trigonal Co2AlSi2 (P-3m1), As interstitial defect (As_i) by r2SCAN (remark: with one Al atom pushed out of its site) => relaxation volume of one As interstitial 10.2 Å^3